With HSE06, we obtain for CdAl4As4Se (space group R3m) a high-frequency dielectric constant of 7.81, a refractive index n of 2.80, a birefringence of 0.038, a reflectance in the transparent region below the gap of 0.224 and an electronic contribution to the polarizability of 39.5 Å³ per formula unit.
Calculations on Ca1 La1 N1 S1 (space group No. 160) with r²SCAN (remark: signs depend on the cell's orientation) yield a piezoelectric constant d15 of -26.5 pC/N, a piezoelectric constant d22 of 14.1 pC/N, a piezoelectric constant d31 of -2.2 pC/N and a piezoelectric constant d33 of -0.1 pC/N.
With r²SCAN, we obtain for Er1 Na1 O2 (space group No. 166) an average phonon frequency of the Na atoms of 191 1/cm, an average phonon frequency of the Er atoms of 146 1/cm and an average phonon frequency of the O atoms of 392 1/cm.
With r²SCAN, we obtain for Cd2Si2As3P (space group C2) an effective LO phonon energy ħω_LO of 30 meV.
Calculations on olivine-type NaSmGeO₄ with r²SCAN yield an average on-site force constant of Na of 56 N/m, an average on-site force constant of Sm of 231 N/m, an average on-site force constant of Ge of 587 N/m and an average on-site force constant of O of 222 N/m.
With r²SCAN, we obtain for MgZn3O4 (space group Pmn21) a maximum thickness-shear-mode (TSM) coupling coefficient k² of 16.9 %, a max. e31,f (clamped film) of 1.34 C/m² and a highest figure of merit for piezoelectric energy harvesting of 21.3 GPa.
Calculations on holes in BiAsO4 (space group P21/c) with r²SCAN + spin-orbit coupling yield a 900 K Seebeck coefficient when doped to 1e+18 carriers per cubic centimeter of 803 μV/K, a 900 K Seebeck coefficient when doped to 1e+19 carriers per cubic centimeter of 604 μV/K, a 900 K Seebeck coefficient when doped to 1e+20 carriers per cubic centimeter of 406 μV/K and a 900 K Seebeck coefficient when doped to 1e+21 carriers per cubic centimeter of 209 μV/K.
With r²SCAN, we obtain for Ge1 Mo1 O6 Sn1 (space group No. 102) a maximum phonon frequency of 782 1/cm, an arithmetic mean of the phonon frequencies of 395 1/cm, a Debye temperature from the first moment of the phonon density of states of 757 K, a maximum phonon gap width Δω_max of 0 1/cm, a zero-point energy correction of 73.4 meV/atom and a specific heat capacity at constant volume c_V (T = 298 K) of 0.428 kJ/(kg K).
Calculations on Ag2 Mg1 S4 Sn1 (space group No. 82) with r²SCAN + spin-orbit coupling (remark: The undoped crystal's own electrons and holes change the coefficient by 10 μV/K or more up to 10¹⁸ per cm³ at 900 K, and the second set's often at heavier doping and lower temperature too. Those values hang on the gap, and on giving electrons and holes the same relaxation time. r2SCAN usually makes a gap too narrow. HSE06 gives these bands a gap of 1.94 eV) yield an intrinsic electrical conductivity divided by the relaxation time at 900 K of 0.0033 ×10¹⁸ per Ω m s.
With r²SCAN + spin-orbit coupling, we obtain for electron transport in strontium selenite (space group No. 11) a 300 K Seebeck coefficient when doped to 1e+18 carriers per cubic centimeter of -624 μV/K, a 300 K Seebeck coefficient when doped to 1e+19 carriers per cubic centimeter of -427 μV/K, a 300 K Seebeck coefficient when doped to 1e+20 carriers per cubic centimeter of -239 μV/K and a 300 K Seebeck coefficient when doped to 1e+21 carriers per cubic centimeter of -93 μV/K.
Calculations on Au2 Ba1 Ge1 Te4 (space group No. 23) with r²SCAN + spin-orbit coupling (remark: The undoped crystal's own electrons and holes change the coefficient by 10 μV/K or more up to 10¹⁹ per cm³ at 300 K, up to 10²⁰ at 600 K and up to 10²⁰ at 900 K, and the second set's often at heavier doping and lower temperature too. Those values hang on the overlap, and on giving electrons and holes the same relaxation time. r2SCAN can close a real gap. HSE06 gives these bands a gap of 0.11 eV) yield a n_i(300 K) of 2e+19 cm^-3, a n_i(600 K) of 4e+19 cm^-3 and a n_i(900 K) of 6.3e+19 cm^-3.
Calculations on electron transport in Al1 S4 Ta1 (space group No. 10) with r²SCAN + spin-orbit coupling (remark: The undoped crystal's own electrons and holes change the coefficient by 10 μV/K or more up to 10¹⁸ per cm³ at 300 K, up to 10¹⁹ at 600 K and up to 10²⁰ at 900 K, and the second set's often at heavier doping and lower temperature too. Those values hang on the gap, and on giving electrons and holes the same relaxation time. r2SCAN usually makes a gap too narrow. HSE06 gives these bands a gap of 0.55 eV) yield a peak relaxation-time-normalized power factor at room temperature of 14 ×10¹⁰ W/(m K² s), a peak relaxation-time-normalized power factor at 600 K of 29 ×10¹⁰ W/(m K² s) and a peak relaxation-time-normalized power factor at 900 K of 43 ×10¹⁰ W/(m K² s).